barium orthogermanate (I4/mmm), at the lattice parameters of Ba<sub>2</sub>SnO<sub>4</sub> by r²SCAN+D3(BJ) (remark: without LO-TO splitting) -> highest zone-center phonon frequency 536 cm-1
AlC<sub>2</sub>V (P3m1) by HSE06 hybrid DFT (remark: doubtful: it relaxed to a cell whose proportions differ from the given one's by over 8%; without LO-TO splitting) -> highest zone-center phonon frequency 779 cm-1
Al<sub>2</sub>B<sub>3</sub>N<sub>5</sub> (Imm2) by r2SCAN meta-GGA (remark: without LO-TO splitting) -> highest zone-center phonon frequency 1067 cm-1
ordered Hg<sub>0.4</sub>Zn<sub>0.6</sub>Se<sub>0.8</sub>Te<sub>0.2</sub> (R3m), biaxial ε<sub>∥</sub> = +1%, (0001) plane by DFT (PBEsol) (remark: without LO-TO splitting) -> highest zone-center phonon frequency 223 cm-1
Ag3Si (Cmmm) by DFT (PBEsol) (remark: without LO-TO splitting) -> highest zone-center phonon frequency 201 cm-1
LiSe<sub>2</sub>Zr (P-3m1), +1.5% axial strain along [0001] at fixed cross-section by HSEsol (remark: without LO-TO splitting) -> highest zone-center phonon frequency 321 cm-1
NSY<sub>2</sub> (R3m) by HSE06 hybrid DFT (remark: without LO-TO splitting) -> highest zone-center phonon frequency 409 cm-1
AlHfIrSr (F-43m) by PET-MAD-S 1.6 (machine-learned potential) (remark: without LO-TO splitting) -> highest zone-center phonon frequency 268 cm-1